Be at the coincidence interface of Mo(001) with TiN(001), one solute atom per 0.79 nm², matched at 8:9 surface cells, rotated by 45°, TiN strained by -0.7% and -0.7% by r2SCAN meta-GGA (remark: this method missed its lab check; an idealized interface, with no sites tried inside the TiN) -> Rice-Wang change in cleavage work per impurity atom (negative when embrittling), impurity left on the TiN side of the cleaved interface 3.27 eV, ΔW_sep (solute on the TiN fracture surface) 0.66 J m⁻²
N-segregated Rh(111)/TiN(001) coincidence interface, Γ = 1/1.00 atoms/nm², 16:11 interface supercell, twisted by 4.3°, TiN lattice strained 2.4% and -0.8% by RPBE (remark: the same calculation in r2SCAN missed its lab check; an idealized interface, with no sites tried inside the TiN) -> Rice-Wang embrittlement energy per solute atom, signed negative for embrittlers and positive for cohesion enhancers, solute ending up on the Rh fracture surface -1.03 eV
indium at the coincidence-lattice interface between Mo(110) and the Si-terminated (111) face of cubic 3C-SiC, Γ = 1/0.84 atoms/nm², 6:5 interface supercell, twisted by 19.5°, SiC lattice strained 2.3% and 0.2% by GGA-PBEsol (remark: the same calculation in r2SCAN missed its lab check; an idealized interface, with no sites tried inside the SiC; includes a transfer of charge that parted faces wouldn't have) -> Rice-Wang change in cleavage work per impurity atom (negative when embrittling), impurity left on the SiC side of the cleaved interface -2.45 eV
P substituting for Rh at the Σ3 (111)[1-10] symmetric tilt grain boundary in CsCl-type RhAl, one solute atom per 0.61 nm² by GGA-PBEsol (remark: not checked against measurements; the fracture surfaces are metastable) -> free-surface minus interface segregation energy per solute atom (Rice-Wang, negative = embrittling), with the most stable site on either fracture surface -1.63 eV
interstitial B at the coincidence interface of B20 CoSi(001) with Ta-terminated WC-type TaN(0001), Γ = 1/1.54 atoms/nm², 8:21 interface supercell, twisted by 0°, TaN lattice strained -0.5% and -1.5% by RPBE (remark: the same calculation in r2SCAN missed its lab check; an idealized interface, with no sites tried inside the TaN; the interface was relaxed in a higher electronic state; the host has moments that may be an artifact; the conductor would break within itself first) -> Rice-Wang change in cleavage work per impurity atom (negative when embrittling), impurity left on the CoSi side of the cleaved interface 0.80 eV
grain-boundary Si in fcc Al (Σ19 symmetric tilt, (331) plane, [1-10] axis), one solute per 0.87 nm² of boundary area by RPBE (remark: only its sign in r2SCAN was checked against measurements) -> free-surface minus interface segregation energy per solute atom (Rice-Wang, negative = embrittling), with the most stable site on either fracture surface -0.21 eV
Ta in place of Al at the Σ = 9 (221) symmetric tilt grain boundary (tilt axis [1-10]) in CsCl-type NiAl, one solute per 0.74 nm² of boundary area by r2SCAN meta-GGA (remark: not checked against measurements; the cut leaves faces that lie above the crystal's plain ones) -> free-surface minus interface segregation energy per solute atom (Rice-Wang, negative = embrittling), with the most stable site on either fracture surface 0.09 eV, solute-induced change in work of separation, with the solute at its most stable site on either fracture surface 0.02 J m⁻², E_seg^FS (substitutional in bulk NiAl → lowest-energy site on either fracture surface, negative = bound) -0.70 eV
Ti substituting for Mo at the coincidence interface of tetragonal MoSi2(110) with Si-terminated 3C-SiC(111), one solute atom per 0.71 nm², matched at 4:9 surface cells, rotated by 0.1°, SiC strained by -2% and -2.3% by r2SCAN meta-GGA (remark: this method missed its lab check; an idealized interface, with no sites tried inside the SiC) -> Rice-Wang change in cleavage work per impurity atom (negative when embrittling), impurity left on the MoSi₂ side of the cleaved interface 0.03 eV, ΔW_sep (solute on the MoSi₂ fracture surface) 0.01 J m⁻²
Sb at the (10-11)[1-210] symmetric tilt grain boundary of hcp Ru, one solute per 0.66 nm² of boundary area by GGA-PBEsol (remark: only its sign in r2SCAN was checked against measurements) -> Rice-Wang change in cleavage work per impurity atom (negative when embrittling), impurity left in place on cleavage -2.69 eV
substitutional Mo on the Co site at the coincidence-site interface of Si-terminated CoSi₂(111) and Ta-terminated WC-structured TaN(0001), Γ = 1/0.86 atoms/nm², 7:12 interface supercell, twisted by 10.9°, TaN lattice strained -2.2% and -2.2% by RPBE (remark: the same calculation in r2SCAN missed its lab check; an idealized interface, with no sites tried inside the TaN; the conductor would break within itself first) -> Rice-Wang change in cleavage work per impurity atom (negative when embrittling), impurity left on the CoSi₂ side of the cleaved interface 0.97 eV
Si substitution for Ta at the (10-12) TB in WC-type TaN, one solute per 0.69 nm² of boundary area by GGA-PBEsol (remark: not checked against measurements) -> Rice-Wang change in cleavage work per impurity atom (negative when embrittling), impurity left in place on cleavage -0.70 eV
Pd impurity at the coincidence interface of (110)-oriented Mo and (0001)-oriented Ru, 1 solute per 1.05 nm², 15:16 surface unit cell match, twist angle 24.7°, Ru strain 3% and 0.9% by r2SCAN meta-GGA (remark: this method missed its lab check; an idealized interface, with no sites tried inside the Ru) -> Rice-Wang embrittlement energy per solute atom, signed negative for embrittlers and positive for cohesion enhancers, solute ending up on the Ru fracture surface -0.02 eV, areal change in interface separation energy caused by the solute, solute left on the Ru surface 0.00 J m⁻²